Simulation summary

diamond cubic Si [Fd-3m], Ge on Si's site next to interstitial Fe, charge +1, spin 3/2, about Cs symmetry, nucleus: Si with 4 Si at 2.33 to 2.35 Å, 4.8 Å from the atom with the most spin; DD-PBE0 on HSE06 geometries (remark: the isotropic part lacks core polarization); isotropic ²⁹Si hyperfine coupling a: -4.91 MHz; axial ²⁹Si hyperfine coupling b (A∥ = a + 2b): -1.69 MHz